First-principles data

We ran harmonic transition-state theory on r2SCAN+rVV10//rev-vdW-DF2 on the surface reaction Al(CH3)2Cl* + RuCl4* ⟶ Al(CH3)2Cl2* + RuCl3* on the Al/Ru-terminated RuAl(110) slab (remark: the same calculation in rev-vdW-DF2 missed its lab check on barriers; a bond is so stretched that an adsorbate may be little more than its pieces; the energy of spin polarization is rev-vdW-DF2's; close to its periodic image, so may depend on the cell's size; only an estimate, as no saddle converged; the slab's lower magnetic state isn't used; further bonds break past the saddle) and found that its log10 of the backward rate constant in site⁻¹ s⁻¹ at 300 °C and unit coverages is 5.2.
When (10-10) cleavage of ZrB2 in P6/mmm, #191 (AlB2 structure, interlayer spacing of 0.91 Å at the cleavage plane before separation, one face B-terminated and the other Zr-terminated) is calculated with r²SCAN (remark: r2SCAN probably overstates the clean faces' magnetism), the rigid decohesion energy at an opening of 1.4 Å is 5.803 J/m², the rigid decohesion energy at an opening of 1.9 Å is 6.934 J/m², the rigid decohesion energy at an opening of 2.6 Å is 7.950 J/m², the rigid decohesion energy at an opening of 3.6 Å is 8.676 J/m² and the ideal work of separation (rigid, fully separated) is 9.042 J/m².